Mn at the Σ3 (112) symmetric tilt boundary with a [1-10] tilt axis in fcc iridium, Ir-site substitution, solute areal density 2.76 nm⁻²
functional: LDA + Landauer transport
remark: the same calculation in r2SCAN missed its lab check on pure metals' clean boundaries; what a magnetic solute adds depends strongly on the functional; may not be converged
change in specific resistance relative to the clean grain boundary: 0.073 fΩ m²
Sharvin-corrected specific resistance: 0.630 fΩ m²
electron reflection coefficient R (mean): 56.0 %
Landauer–Büttiker conductance per unit area: 0.8888 ×10¹⁵ S/m²

interstitial H in amorphous In-Ga-Zn oxide (In:Ga:Zn = 2:1:2), mean over sites, Fermi level at the conduction band minimum, against ½H2
functional: HISS
remark: a learned potential made the glass; not checked against measurements
energy of formation for charge state +1: -0.67 eV

aluminum- and tungsten-codoped HfO2, space group Pbcn (No. 60), cation-site fractions 6.25% Al and 3.12% W, fully relaxed, single Hf29Al2WO64 SQS
functional: PBEsol
remark: not checked against measurements
shortest pseudocubic lattice parameter: 4.872 angstrom
median of the three pseudocubic lattice parameters: 5.163 angstrom
largest of the three pseudocubic cell lengths: 5.674 angstrom

an O vacancy holding one H in amorphous In-Ga-Mg oxide (In:Ga:Mg = 1:1:1), charge -1, with H bonded to In at 1.80 Å, Mg at 2.06 Å, and 2.58 Å from the nearest O
functional: r2SCAN
remark: a learned potential made the glass; this method's wavenumbers just missed their lab check
harmonic ν_max of H: 1582 cm-1
Q_B(H): -0.52 e

H in place of one Pt atom 2.3 Å below the Pt(111) surface, H sits at the side of the vacancy, whose formation is included
functional: r²SCAN+rVV10 on rescaled rev-vdW-DF2 geometries
remark: the same calculation in rev-vdW-DF2 missed its lab check on pure metals
substitutional energy of H in place of Pt (H from ½ H2 gas, Pt to bulk Pt): 0.19 eV
energy of the impurity at this site relative to the same kind of site 4.6 Å deep (negative means more stable here): -0.27 eV

second intermediate in the aqueous cleavage of the Si-O bond of SiH(SiH3)2-OH (a cluster model of silicon) by water, 3 further explicit waters, in pure water, associative path; at this point: adduct
functional: ωB97M-V/SMD//B3LYP-D4
Wiberg bond index (WBI) for the Si-O bond to the departing group: 0.49
IAO partial charge of the central Si: 0.78 e
leaving-oxygen IAO charge: -0.70 e

hydroxylated m-HfO2(-111) with terminal and bridging OH coverages of 2.3 and 2.3 nm⁻², surface O atom (bonded to 2 Hf, and to Ta of the adsorbate; 0.6 Å below the adsorbate-free surface's top heavy atom) beside the adsorbed product of the step O-H* + Ta(NMe2)5 → O-Ta(NMe2)4* + HNMe2, at a coverage of 0.76/nm²
functional: r²SCAN on r²SCAN+rVV10 geometries
remark: the product may have lower forms
Q_Bader of O (ground state): -1.26 e
Bader atomic charge q(O) in the core-hole final state, hole charge counted: -0.78 e

aqueous etch step in which F⁻ breaks the Si-O bond of Si(OH)3-OH, no additional explicit waters, 1 M etchant, associative pathway
functional: ωB97M-V/SMD//B3LYP-D4
remark: this method missed its lab check; with so few waters the separated reactants lie too high, so the etchant seems too reactive
free energy of the pre-reaction complex with respect to the isolated reactants at 25 °C: -38.2 kJ mol⁻¹
ΔG‡(TS1) vs. separated reactants (Si–F formation, 25 °C): -24.3 kJ mol⁻¹
free energy ΔG of the reaction intermediate referenced to infinitely separated reactants (adduct, 25 °C): -47.6 kJ mol⁻¹
Gibbs free energy ΔG at 25 °C of the second transition state, in which the Si–O bond breaks and H is transferred, referenced to infinitely separated reactants: 14.5 kJ mol⁻¹
ΔG_PC relative to isolated reactants (T = 25 °C): -40.3 kJ mol⁻¹

interstitial H near the interface of Si3N4 on the polar faces of GaN, 2.3 Å from interface 1 on the GaN side, Ga-polar GaN(0001)/Si3N4, bound to 1 N in the +1 charge state and 2 Ga in the -1 state
functional: HISS
remark: one site in one model; shallow levels aren't counted
thermodynamically stable charge state for E_F at the GaN valence band maximum: 1 e
q(E_F = E_CBM), GaN: -1 e

(101)-oriented alpha-cristobalite SiO2 with 4.9 Q3 Si-OH surface sites per nm², band of the Si-O stretch of OH bonded to Si (mixed with the symmetric N-C stretch of CH3 bonded to N; the higher in wavenumber of 2 such; one mode per cell) at the reacting site before the step O-Mo(NMe2)3* → O-MoH(NMe2)2* + MeN=CH2 (earlier: Mo(NMe2)4 binds at O-H and loses NMe2 as HNMe2), 1.6 nm² surface cell
functional: rev-vdW-DF2
remark: not checked against measurements
infrared intensity per cell for polarization perpendicular to the surface: 77 km/mol

rock-salt MgO, Re_{Mg} defect, charge state -1, free-carrier scattering neglected, defect concentration 1 × 10²⁰ cm⁻³
functional: PBEsol (partly with r²SCAN force constants) + T-matrix and Boltzmann transport
remark: the same calculation in r2SCAN missed its lab check on dopants that give free carriers; the defect's scattering is probably a little low
lattice thermal conductivity at 300 K with defect scattering from force-constant changes only: 37.9 W/(m K)

Al(001)/BaTiO3(001)/SrRuO3(001) capacitor, listed top to bottom, with SrO-ended SrRuO3 and tetragonal P4mm BaTiO3, in short circuit, 17 cation planes thick, ending in TiO2, cubic perovskite SrRuO3 and fcc Al strained to fit the film, abrupt single-domain model, polarized away from the top interface, reached by spontaneous reversal from the opposite polarity, planes counted from the interface that the polarization points away from
functional: r²SCAN+rVV10
remark: not checked against measurements; an electrode reconstructed
out-of-plane polar cation–anion displacement δ_z in cation plane 7: 0.16 angstrom
out-of-plane polar cation–anion displacement δ_z in cation plane 8: 0.14 angstrom
out-of-plane polar cation–anion displacement δ_z in cation plane 9: 0.15 angstrom
out-of-plane polar cation–anion displacement δ_z in cation plane 10: 0.14 angstrom
out-of-plane polar cation–anion displacement δ_z in cation plane 11: 0.15 angstrom
out-of-plane polar cation–anion displacement δ_z in cation plane 12: 0.14 angstrom